Task: estimate the DFT (r2SCAN) result for MgTi4N5 (space group No. 71).
Answer: net spin moment 0.00 μB/atom

Task: estimate the r²SCAN+U result for BaCu2V2O8 (space group No. 122).
Answer: net spin moment 0.00 μB/atom

Q: What does DFT (r2SCAN) give for LiSn(PO4)(OH) (space group No. 2)?
A: The net spin moment is 0.00 μB/atom.

Task: estimate the r²SCAN+rVV10 result for AcBiSe (space group No. 139).
Answer: net spin moment 0.00 μB/atom

Task: estimate the hybrid DFT (HSE06) result for CsLuCdTe3 (space group Cmcm).
Answer: net spin moment 0.00 μB/atom

Task: estimate the DFT (r2SCAN) result for Heusler MgNi2In.
Answer: net spin moment 0.00 μB/atom

Task: estimate the r²SCAN+rVV10 result for CdGa4Sb4Se (space group No. 31).
Answer: net spin moment 0.00 μB/atom

Q: What does DFT (r2SCAN) give for Zr2GeTe (space group No. 160)?
A: The net spin moment is 0.00 μB/atom.